Compound; Symmetry; System; Method; Remark; Result
HfAl; Cmcm; off-center Cl on Al's site; GGA-PBEsol; not checked against measurements; "relative formation energy of Cl (most stable site = 0) under extreme Hf-rich conditions, at which a native defect forms at no energy cost 0.00 eV; relative formation energy of Cl (most stable site = 0) under extreme Al-rich conditions, at which a native defect forms at no energy cost 0.00 eV; defect formation energy relative to the lowest-energy Cl site, with chemical potentials halfway between their extremes 0.00 eV"
H/Si(100)-(2×1) at one H per dimer atom; -; "reaction HfCpCl3 → Hf(C5H5)Cl2* + Cl* (opening one of the surface's Si-Si bonds; HfCpCl3 = trichloro(cyclopentadienyl)hafnium), 1.18 nm² supercell, gas pressure 10 Pa"; transition-state theory on optB88-vdW//r²SCAN+rVV10; "r2SCAN+rVV10 missed its lab check on sticking probabilities; the product can fall back, so it assumes a further step that takes 1 s; with estimated vibrations"; "log10 of net reaction events per site per second at 150 °C, disregarding competing reactions -19.1; log10 of net reaction events per site per second at 250 °C, disregarding competing reactions -18.3; log10 of net reaction events per site per second at 350 °C, disregarding competing reactions -17.7; log10 of net reaction events per site per second at 450 °C, disregarding competing reactions -17.3"
OH-terminated α-Al2O3(0001) with 15.3 bridging OH nm⁻²; -; band of the O-H stretch of weakly hydrogen-bonded OH bonded to two Al (2 modes per cell) at the reacting site after the step O-H* + O-MoF5* → (O)2MoF4* + HF (earlier: MoF6 binds at O-H and loses F as HF), computational cell 1.4 nm² in area; GGA-PBEsol; "not checked against measurements; the product may have lower forms"; out-of-plane IR intensity per cell 36 km/mol
bare TiN(100) slab; -; "reaction [C5H7O2]* + Mo(PhEt)2 → [C5H7O2]Mo(PhEt)* + PhEt (Mo(PhEt)2 = bis(ethylbenzene)molybdenum) at a full inhibitor layer of acetylacetone (enol) (bound by Hacac → C5H7O2* + ½ H2; 3.4 per nm²), 1.78 nm² supercell, gas pressure 10 Pa"; transition-state theory on optB88-vdW//r²SCAN+rVV10; "not checked against measurements; a higher saddle may lie on the way; from a constrained structure, not a true saddle; with estimated vibrations"; "Arrhenius activation energy of the surface reaction starting from the adsorbed state at 250 °C 4.24 eV; log10(k/s⁻¹) from the adsorbed state at 250 °C -28.0; base-10 logarithm of the reactive sticking coefficient, 250 °C -39.0"